Calculated properties

[r2SCAN meta-GGA] Sr2SnO4 [P42/ncm], P substituting for Sn, 1 in 4 (remark: doubtful: two programs disagree under PBEsol): energy of substitution = 1.6 eV
[r2SCAN meta-GGA] Ba2Pt5Si [I4mm], In substituting for Si, 1 in 4: energy of substitution = 1.7 eV
[BEEF-vdW] ZrVRh6 [P4/mmm, no. 123], W_V defect, 1 in 4 (remark: doubtful: it includes the strain energy of another functional's geometry): energy of substitution = 0.3 eV
[HSE06 hybrid DFT] CoTeS, P_S defect in a sheet, 1 in 12 (remark: doubtful): energy of substitution = 0.7 eV
[SG4] BaAuCu [P-6m2, no. 187], Zn_Au defect, 1 in 8 (remark: doubtful: it includes the strain energy of another functional's geometry): energy of substitution = 0.9 eV
[r2SCAN meta-GGA] BaRh2GaAs [I4mm], Hg substituting for Ga, 1 in 5: energy of substitution = 1.2 eV
[HSE06 hybrid DFT] Nb5CrCN5 [Pm, no. 6], Sb_Nb defect (site 5 of 5), 1 in 10 (remark: not the ground state; doubtful: it includes the strain energy of another functional's geometry): energy of substitution = 6.1 eV
[PET-OMat-S (machine-learned potential)] InGa3PAs3 [R3m, no. 160], Pb_In defect, 1 in 4: energy of substitution = 1.1 eV
[r2SCAN meta-GGA] Nb2WAlC2 [P3m1, no. 156], Mo_W defect (3-fold site), 1 in 8 (remark: doubtful: the cells may differ in a second way, such as a distortion that only some of them made, so their differences needn't come from the stated change): energy of substitution = -0.4 eV
[SCAN+rVV10] Nb2CN [P63/mmc], Cl substituting for C, 1 in 8 (remark: doubtful: it includes the strain energy of another functional's geometry): energy of substitution = 0.8 eV
[HSE06 hybrid DFT] Mg2Ni3As [R-3m, no. 166], Cu_Ni defect, 1 in 12 (remark: doubtful: it includes the strain energy of another functional's geometry): energy of substitution = 0.6 eV
[r2SCAN meta-GGA] Hf3Ti3Al2 [Pmmm], Ge substituting for Al, 1 in 8: energy of substitution = -0.3 eV
[SevenNet-l3i5 (machine-learned potential)] PbZnSe2 [P6_3mc, no. 186], Ga_Pb defect, 1 in 8 (remark: doubtful: it includes the strain energy of another functional's geometry): energy of substitution = 0.3 eV
[PET-OMat-S (machine-learned potential)] Bi2Sb2Se3Te3, I substituting for Se (3-fold site) in a sheet, 1 in 6: energy of substitution = 0.0 eV
[DFT (PBEsol)] Ta2Pt [I4/mcm, no. 140], Nb_Ta defect, 1 in 16: energy of substitution = 0.0 eV
[HSE06 hybrid DFT] rock-salt ScS [Fm-3m], Ba substituting for Sc, 1 in 16 (remark: doubtful: it includes the strain energy of another functional's geometry): energy of substitution = 1.5 eV